Formula & Space group & System & Functional & Remark & γ$_{surf}$ [J m-2] \\
\hline
(100) Sn$_{2}$Cu surface & Pnma & 10.7 Å slab & PBEsol & - & 0.69 \\
(100) K$_{3}$OBr surface & P4/mbm & 10.9 Å slab & PBEsol & - & 0.26 \\
(100) W$_{8}$Nb surface & I4/mmm & 9.5 Å slab & PBEsol & - & 4.32 \\
CoNiCu4 & Cm & (010) surface, 7.4 Å film & HSE06 & doubtful: it includes the strain energy of another functional's geometry & 1.58 \\
(10$\bar{1}$0) Pt$_{3}$HfMg$_{2}$ surface & P$\bar{3}$m1 & 7.9 Å slab & SevenNet-l3i5 (machine-learned potential) & - & 1.17 \\
(11$\bar{2}$0) Ni$_{2}$CoRu surface & R$\bar{3}$m & 7.6 Å slab & optB86b-vdW & doubtful: it includes the strain energy of another functional's geometry & 2.74 \\
(001) CuLaGe$_{2}$ surface & Cmcm & 8.4 Å slab & PET-MAD-S 1.6 (machine-learned potential) & - & 0.92 \\
(101) Sr$_{2}$SbBr surface & I4$_{1}$/amd & 17.5 Å slab & HSE06 & - & 0.36 \\
(110) Sc$_{4}$AsSe$_{4}$ surface & I4/m & 18.0 Å slab & r2SCAN+rVV10 & doubtful: it includes the strain energy of another functional's geometry & 1.11 \\
K2AgVCl6 & P-3m1 & (10-10) surface, 5.9 Å film & r2SCAN & doubtful: the reference from which the result counts may be unsound & 0.07 \\
(100) NiSi$_{2}$P$_{3}$ surface & Imm2 & 3.5 Å slab & WC & - & 0.92 \\
(110) Ni$_{3}$Te$_{2}$Se$_{4}$ surface & C2/m & 14.4 Å slab & HSE06 & doubtful: it includes the strain energy of another functional's geometry & 0.69 \\
(100) Ti$_{2}$Se surface & C2/m & 20.6 Å slab & PBEsol & - & 1.06 \\
(010) Ni$_{3}$Pd$_{2}$GeSi$_{3}$ surface & Amm2 & 5.4 Å slab & vdW-DF3-opt2 & doubtful: it includes the strain energy of another functional's geometry & 1.89 \\
(110) InAg$_{2}$Zr surface & Fm$\bar{3}$m & 7.1 Å slab & LDA & doubtful: it includes the strain energy of another functional's geometry & 1.49 \\
(11$\bar{2}$0) CuYMgP$_{2}$ surface & P3m1 & 12.0 Å slab & r2SCAN+D3(BJ) & - & 1.38 \\
(100) Al$_{5}$Pd$_{2}$Ba surface & Immm & 10.4 Å slab & MACE-MPA-0 (machine-learned potential) & - & 0.93 \\
(10$\bar{1}$0) beta-Ca$_{3}$N$_{2}$ surface & - & 3.5 Å slab & MACE-MPA-0+D3(BJ) (machine-learned potential) & - & 0.89 \\
(11$\bar{2}$0) BeSrAsH surface & P3m1 & 7.9 Å slab & MS-B86bl & doubtful: it includes the strain energy of another functional's geometry & 0.65 \\
Ni6Zn2N & Fm-3m & (111) surface, 16.6 Å film & PBEsol & - & 1.96 \\
(010) InAgSeTe surface & Cc & 8.8 Å slab & PET-MAD-S 1.6 (machine-learned potential) & - & 0.31 \\
(010) ZnAg$_{2}$Sc surface & Cmcm & 10.2 Å slab & r2SCAN & - & 1.07 \\
(001) MnCu$_{4}$Te$_{4}$ surface & I$\bar{4}$2m & 5.9 Å slab & r2SCAN & doubtful: it includes the strain energy of another functional's geometry & 0.53 \\
(001) Sc$_{2}$Sr$_{2}$O$_{5}$ surface & C2/m & 11.1 Å slab & HSE06 & doubtful: the cells may differ in a second way, such as a distortion that only some of them made, so their differences needn't come from the stated change & 1.01 \\
(0001) Cu$_{2}$Ir$_{3}$ surface & R$\bar{3}$m & 10.7 Å slab & HSE06 & doubtful: it includes the strain energy of another functional's geometry & 2.71 \\
(11$\bar{2}$0) In$_{4}$Ag$_{2}$RhBa surface & R$\bar{3}$m & 11.5 Å slab & PET-OMat-S (machine-learned potential) & - & 0.53 \\
(010) Ca$_{2}$PF surface & Pmmn & 6.4 Å slab & PBEsol & - & 0.88 \\
(11$\bar{2}$0) Pt$_{2}$RhRu$_{3}$ surface & P3m1 & 4.1 Å slab & r2SCAN+D3(BJ) & - & 3.22 \\
(0001) W$_{4}$Ti$_{3}$ surface & R$\bar{3}$m & 19.0 Å slab & BEEF-vdW & - & 3.16 \\
(110) Cu$_{5}$Rh$_{2}$ surface & C2/c & 8.3 Å slab & PET-OMat-S (machine-learned potential) & - & 1.86 \\
(001) CuAg$_{4}$ surface & C2/c & 4.6 Å slab & HSE06 & doubtful: it includes the strain energy of another functional's geometry & 0.81 \\
(100) MgCs$_{2}$Cl$_{4}$ surface & I4/mmm & 7.6 Å slab & PET-MAD-S 1.6 (machine-learned potential) & - & 0.25 \\